{"formula": "amorphous silicon oxycarbide with 9% C and no H (modelled as Si42C10O64)", "case": "reaction Si-C + H2O → Si-OH + H-C of one molecule with one Si-C bond, at one 1.98 Å bond picked for a low product, with the attacked Si bonded to 3 O and 1 C, and the leaving C to 4 Si at angles of 108°, 108° and 120° to the bond, at the transition state", "xc": "r2SCAN+rVV10", "remark": "the glass is a bond-switching model; the highest of 3 saddles; a higher saddle may lie on the way", "Bader charge of the attacked Si [e]": 3.19, "Bader charge of the leaving C [e]": -2.73, "Bader charge of the molecule's O [e]": -1.43, "Bader charge of the transferred H [e]": 0.68}
{"formula": "gas-phase reaction CH3NHCN → CH3NCN + H", "xc": "a collision-limit estimate on PBE0-D3(BJ) with Lindemann falloff", "remark": "not checked against measurements", "log10 of an upper bound on the rate constant in s⁻¹ (300 °C, in 100 Pa of N2)": -16.5}